| compound | space group | system | theory | remark | substitution energy [eV] |
|---|---|---|---|---|---|
| trigonal TaZrS₂Te₂ | P3m1 | niobium at the tantalum position, 1/4 substitution | HSE06+D3(BJ) | - | -0.2 |
| cubic InCu₄Au | F4̄3m | tin at the indium position, 1/4 substitution | PET-OMat-S (machine-learned potential) | - | 0.1 |
| A15 IrV₃ | - | tin at the iridium position, 1/8 substitution | PBEsol | - | 1.9 |
| tetragonal Co₂MgP₂ | I4/mmm | palladium at the cobalt position, 1/10 substitution | PBEsol | - | 0.8 |
| chalcopyrite GaCuTe₂ | - | palladium at the gallium position, 1/10 substitution | PBEsol | - | 0.9 |
| cubic Sn₂Ir | Fm3̄m | titanium at the tin position, 1/16 substitution | LDA | doubtful: it includes the strain energy of another functional's geometry | -1.1 |
| monoclinic ordered CdSnP₀.₅Sb₁.₅ | C2 | lead at the tin position, 1/8 substitution | LDA | doubtful: it includes the strain energy of another functional's geometry | 0.4 |
| In2Ga5PAs6 | Cm | Ge substituting for As (site 1 of 6), 1 in 18 | LDA | doubtful: it includes the strain energy of another functional's geometry | 1.0 |
| kesterite ZnCu₂GeS₄ | - | gallium at the zinc position, 1/4 substitution | LDA | doubtful: it includes the strain energy of another functional's geometry | 0.7 |
| rhombohedral Cr₆LaS₈ | R3̄ | phosphorus at the sulfur position (3-fold site), 1/16 substitution | vdW-DF-cx | doubtful: it includes the strain energy of another functional's geometry | 2.0 |
| 211 MAX phase AlNb₂C | - | yttrium at the niobium position, 1/16 substitution | r²SCAN | - | 0.9 |
| monoclinic MgB₇ | C2/m | tin at the magnesium position (12-fold site), 1/8 substitution | r²SCAN | - | 6.1 |
| Ba2WInO6 | Fm-3m | La substituting for Ba, 1 in 8 | r²SCAN | - | 0.6 |
| tetragonal ordered Sr₀.₈Ca₀.₂O | I4/m | yttrium at the calcium position, 1/4 substitution | PBEsol | - | 0.0 |
| monoclinic ordered GaP₀.₁₂₅As₀.₇₅Sb₀.₁₂₅ | Pm | selenium at the arsenic position (site 6 of 6), 1/12 substitution | PBEsol | doubtful | 0.1 |
| Cr3Si-type AlNb₃ | - | silver at the niobium position, 1/24 substitution | PBEsol | - | 0.2 |